According to r²SCAN+rVV10, UIClF (R3m) has a mean electron mass of 2.00 electron masses.
At the r2SCAN level, Sr2Ag4GaSn3 (P-4m2) shows a colour CIELAB (L*) of 78, a colour CIELAB (a*) of 6, a colour CIELAB (b*) of 20 and a colour CIELAB (C*) of 21.